Computed values

With rev-vdW-DF2, we obtain for the band of the O-H stretch of OH bonded to Al and Hf (one mode per cell) at the reacting site after the step Hf-O-H* + AlMe3 → Hf-O-AlMe2* + CH4 (earlier: HfCl4 binds at O-H and loses Cl as HCl, then H2O replaces the grafted group's Cl with OH, releasing HCl (three times)) on α-cristobalite SiO2(101) with 4.9 single silanols per nm² (1.6 nm² cell) (remark: such values missed their lab check in r2SCAN+rVV10; the product may have lower forms) an ω<sub>harm</sub> of 3730 cm^-1.